In₂Al₃P₄Sb (R3m) by hybrid DFT (HSE06) => calculated minimum vertical band gap 1.259 eV
LiAg₂AlF₆ (Fm3̄m) by hybrid DFT (HSE06) => calculated minimum vertical band gap 4.784 eV
In2AlNAs2 (I-4m2), -0.5% biaxial strain in the (001) plane by Hartree-Fock => calculated minimum vertical band gap 5.522 eV
MgZnPbSnS₄ (P2/m) by r2SCAN0 => calculated minimum vertical band gap 1.479 eV
tetragonal SiS2 (I-42d) by DFT (PBEsol) => calculated minimum vertical band gap 2.969 eV
Mg₂GaPN₄ (Pmn2₁), +0.8% biaxial strain parallel to (001) by M05 => calculated minimum vertical band gap 5.148 eV
Rb₂TiBr₄I₂ (C2/m) by mTASK => calculated minimum vertical band gap 2.088 eV
AuAlS₂ (C2/c), +1.5% biaxial strain parallel to (001) by evGW0@PBEsol => calculated minimum vertical band gap 1.889 eV
BeZn₄Se₃Te₂ (Imm2), -1.5% uniaxial deformation along [010], cell otherwise fixed by RS-DDH => calculated minimum vertical band gap 2.372 eV
Ga₂AlBN₄ (P4̄2m), under biaxial strain of +1.5% in the (001) plane, other dimensions fixed by DD-r2SCANH => calculated minimum vertical band gap 4.518 eV
Cd₂Hg₂SeS₃ (C2) by HISS => calculated minimum vertical band gap 1.492 eV
wurtzite MgSe (P6₃mc), +0.75% biaxial strain parallel to (112̄0) by DFT (PBEsol) => calculated minimum vertical band gap 2.517 eV; vs observed: unstrained MgSe (zinc blende, F-43m): band gap 4.05 eV (300 K)